Computed values

crystal  case  theory  remark  ¹⁷O quadrupole coupling constant (C_Q) [MHz]
low-density a-InGaZnO4 (ρ = 4.75 g/cm³)  O atom (bonded to 1 In and 2 Ga; 2.85 Å from the defect) at an O vacancy (charge 0; the missing O was bonded to 2 In and 1 Ga; nearest metals Ga at 1.6 Å, In at 1.8 Å, In at 2.4 Å, Ga at 3.4 Å and In at 3.6 Å)  LAK on r2SCAN geometries  such values missed their lab check; a learned potential made the glass  4.73